First-principles data

Q: What does r2SCAN, against HSE06's band edges give for a chlorine interstitial defect in Ca5Ga6O14 in Cmc21, orthorhombic?
A: The acceptor level above the VBM is 2.06 eV and the distance of the deepest charge transition level from the closer band edge is 2.06 eV.

Task: estimate the r2SCAN, against HSE06's band edges result for an oxygen self-interstitial in Ca3SbBO3 in P63/mmc, hexagonal.
Answer: acceptor level above the VBM 1.47 eV and distance of the deepest charge transition level from the closer band edge 1.42 eV

Task: estimate the r2SCAN, against HSE06's band edges result for a phosphorus substitutional on sulfur in Ag2Ga2Se3S in C2, monoclinic.
Answer: acceptor level above the VBM 0.86 eV, defect emission peak energy 0.72 eV and classical barrier for nonradiative carrier capture 0.93 eV

Task: estimate the r2SCAN+rVV10, against HSE06's band edges result for a sodium substitutional on antimony in Sb16Se21S3 in P-1, triclinic.
Answer: acceptor level above the VBM 0.38 eV, distance of the deepest charge transition level from the closer band edge 0.38 eV, defect emission peak energy 0.00 eV and classical barrier for nonradiative carrier capture 0.01 eV

Q: What does r2SCAN+rVV10, against HSE06's band edges give for a nickel substitutional on aluminum in Al2BiP in I-42d, tetragonal?
A: The acceptor level above the VBM is 0.47 eV and the distance of the deepest charge transition level from the closer band edge is 0.47 eV.

Task: estimate the a hydrogen-like model (on r2SCAN+rVV10's band mass) result for a magnesium substitutional on indium in Ag2In2Se3S in C2, monoclinic (remark: a hydrogen-like estimate).
Answer: acceptor level above the VBM 0.04 eV and distance of the deepest charge transition level from the closer band edge 0.04 eV

Task: estimate the r2SCAN, against HSE06's band edges result for a cobalt substitutional on silicon in BaSiO3 in R-3m, rhombohedral.
Answer: acceptor level above the VBM 0.96 eV and distance of the deepest charge transition level from the closer band edge 2.57 eV

Q: What does r2SCAN, against HSE06's band edges give for Ca on In's site in InGa3N4 in Cm?
A: The acceptor level above the VBM is 0.63 eV and the distance of the deepest charge transition level from the closer band edge is 0.63 eV.

Task: estimate the r2SCAN+rVV10, against HSE06's band edges result for a copper substitutional on zinc in Cd4ZnTe5 in R3m, rhombohedral.
Answer: acceptor level above the VBM 0.48 eV and distance of the deepest charge transition level from the closer band edge 0.48 eV

Task: estimate the r2SCAN+rVV10, against HSE06's band edges result for a silver substitutional on zinc in Mg4ZnSe5 in R3m, rhombohedral.
Answer: acceptor level above the VBM 1.22 eV and distance of the deepest charge transition level from the closer band edge 1.22 eV

Q: What does a hydrogen-like model (on r2SCAN's band mass) give for a sodium substitutional on lead in Pb2ZrTiO6 in I4mm, tetragonal (remark: a hydrogen-like estimate)?
A: The acceptor level above the VBM is 0.00 eV and the distance of the deepest charge transition level from the closer band edge is 0.00 eV.

Q: What does r2SCAN, against HSE06's band edges give for a zinc substitutional on aluminum in GaAl7N8 in Cm, monoclinic?
A: The acceptor level above the VBM is 1.23 eV, the distance of the deepest charge transition level from the closer band edge is 1.23 eV, the defect emission peak energy is 3.51 eV and the classical barrier for nonradiative carrier capture is 6.39 eV.

Task: estimate the r2SCAN, against HSE06's band edges result for a boron substitutional on silicon in forsterite (Mg2SiO4) in Pnma, orthorhombic.
Answer: acceptor level above the VBM 2.57 eV, distance of the deepest charge transition level from the closer band edge 2.57 eV, defect emission peak energy 2.56 eV and classical barrier for nonradiative carrier capture 1.04 eV

Q: What does r2SCAN+rVV10, against HSE06's band edges give for a sodium substitutional on indium in zinc-blende InAs in F-43m, cubic?
A: The acceptor level above the VBM is 0.11 eV and the distance of the deepest charge transition level from the closer band edge is 0.11 eV.

Task: estimate the r2SCAN, against HSE06's band edges result for Ag on Mg's site in MgZn3Se4 in P-43m.
Answer: acceptor level above the VBM 0.92 eV and distance of the deepest charge transition level from the closer band edge 0.92 eV

Q: What does r2SCAN, against HSE06's band edges give for a lithium substitutional on tin in Sn3GeO5 in P21, monoclinic?
A: The acceptor level above the VBM is 0.16 eV and the distance of the deepest charge transition level from the closer band edge is 0.16 eV.

Task: estimate the a hydrogen-like model (on r2SCAN+rVV10's band mass) result for a fluorine interstitial defect in SnGe7Te8 in R3m, rhombohedral (remark: a hydrogen-like estimate).
Answer: acceptor level above the VBM 0.00 eV and distance of the deepest charge transition level from the closer band edge 0.00 eV

Q: What does r2SCAN+rVV10, against HSE06's band edges give for an oxygen interstitial defect in Ag3InGa2Se6 in I-4, tetragonal?
A: The acceptor level above the VBM is 1.17 eV and the distance of the deepest charge transition level from the closer band edge is 0.09 eV.

Q: What does r2SCAN, against HSE06's band edges give for a sulfur interstitial defect in InTa7O19 in P-6c2, hexagonal?
A: The acceptor level above the VBM is 3.25 eV.

Q: What does r2SCAN, against HSE06's band edges give for a gallium substitutional on silicon in SrSiO3 in Pm-3m, cubic?
A: The acceptor level above the VBM is 0.51 eV and the distance of the deepest charge transition level from the closer band edge is 0.51 eV.

Task: estimate the r2SCAN, against HSE06's band edges result for a nitrogen substitutional on sulfur in CuCdGaS3 in Cm, monoclinic.
Answer: acceptor level above the VBM 0.60 eV, distance of the deepest charge transition level from the closer band edge 0.60 eV, defect emission peak energy 0.72 eV and classical barrier for nonradiative carrier capture 1.44 eV

Q: What does r2SCAN+rVV10, against HSE06's band edges give for a sodium substitutional on mercury in Mg2HgSe3 in Cc, monoclinic?
A: The acceptor level above the VBM is 0.57 eV, the distance of the deepest charge transition level from the closer band edge is 0.57 eV, the defect emission peak energy is 1.09 eV and the classical barrier for nonradiative carrier capture is 0.55 eV.

Task: estimate the a hydrogen-like model (on r2SCAN's band mass) result for a boron substitutional on silicon in Ga2SiS in I-42d, tetragonal (remark: a hydrogen-like estimate).
Answer: acceptor level above the VBM 0.04 eV and distance of the deepest charge transition level from the closer band edge 0.04 eV

Q: What does r2SCAN, against HSE06's band edges give for interstitial Cl in hexagonal BaAl2O4 in P63?
A: The acceptor level above the VBM is 1.77 eV and the distance of the deepest charge transition level from the closer band edge is 1.77 eV.